{"compound": "orthorhombic InNaSn2", "space_group": "P2_12_12_1", "method": "DFT-r2SCAN", "theoretical Kane energy of the transition across the least direct gap [eV]": 2.18}
{"compound": "Ni4O(PO4)2", "space_group": "P21/c", "method": "r²SCAN+U", "remark": "the magnetic order is undecided", "largest atomic moment [μB]": 1.72, "magnetisation [T]": 0.30, "lead of parallel spins over the best other order [meV per magnetic atom]": -5}
{"compound": "wolframite-type magnesium wolframate (010) surface", "method": "r²SCAN+U", "ionization energy [eV]": 7.31}
{"compound": "MnTa2O6", "space_group": "P42/mnm", "method": "r²SCAN+U", "free path beyond which half of the heat is carried at 300 K by the Boltzmann equation in r2SCAN+U [nm]": 22.5, "share of the heat-carrying phonons' scattering that is by four-phonon collisions at 300 K by the Boltzmann equation in r2SCAN+U [%]": 11.0}
{"compound": "rhombohedral Fe3MnSi4", "space_group": "R3", "method": "DFT-r2SCAN", "formation energy [eV/atom]": -0.28}
{"compound": "trigonal In7Mg2", "space_group": "P-31m", "system": "temperature: 300", "method": "PET-MAD, anharmonic (SCPH), on a structure that the potential relaxed and DFT didn't", "lowest static frequency in the superlattice at 300 K by SCPH in a learned potential [cm⁻¹]": 13, "static frequency of the softest mode that doubles the cell at 300 K by SCPH in a learned potential [cm⁻¹]": 13, "anharmonicity σ, with zero-point motion, at 300 K by SCPH in a learned potential": 0.41, "vibrational free energy at 300 K by SCPH in a learned potential [meV per atom]": -76.1, "temperature from which it is stable by SCPH in a learned potential [K]": 0.0, "anharmonicity σ, without zero-point motion, at 300 K by SCPH in a learned potential": 0.41}
{"compound": "tetragonal Cl2O3SiSr2", "space_group": "I4/m", "method": "DFT-HSE06", "theoretical band gap [eV]": 6.69}
{"compound": "defect chalcopyrite cadmium gallium telluride", "space_group": "I-4", "method": "an optimally tuned hybrid with spin-orbit coupling", "theoretical band gap [eV]": 1.92}